Simulation summary

With r2SCAN, we obtain for interstitial O near the interface of amorphous HfO2 on amorphous InGaZnO4 (3.2 Å into the amorphous HfO2 from interface 2, bonded to 1 Hf + 1 O at charge +2, bonded to 1 Ga + 2 In + 1 Zn at charge -2) (remark: one site in one model; shallow levels aren't counted; the defect moves or rebonds away from this site; its depth differs with its charge) a q(EF = E_VBM), a-InGaZnO₄ of 0.00 e and a charge state of lowest formation energy at the conduction band minimum of amorphous InGaZnO₄ of -2 e.
With TASK, we obtain for C on O's site near the interface of amorphous SiO2 on amorphous InGaZnO4 (model 2) (3.4 Å into the amorphous InGaZnO4 from interface 2) (remark: one site in one model; shallow levels aren't counted; includes a wider rearrangement of the stack; its depth differs with its charge) a q(EF = E_VBM), a-InGaZnO₄ of 6 e and a charge state of lowest formation energy at the conduction band minimum of amorphous InGaZnO₄ of -2 e.
With HISS, we obtain for oxygen vacancy with incorporated nitrogen near the interface between amorphous Al₂O₃ and the amorphous InGaZnO₄ beneath it (within non-crystalline InGaZnO₄, 1.5 Å from interface no. 1) (remark: one site in one model; shallow levels aren't counted; the passivant doesn't stay bonded at the defect; the defect moves or rebonds away from this site; a nearby site is lower; a lower state of another sort isn't counted; includes a wider rearrangement of the stack; a more oxidized form may be more stable; its depth differs with its charge) a q(EF = E_VBM), a-InGaZnO₄ of 5 e.